Computed values

crystal, space group, theory, bulk modulus [GPa]
NaTlS5, #8, DFT (PBEsol), 17
Al4P2AsSb, #38, DFT (PBEsol), 72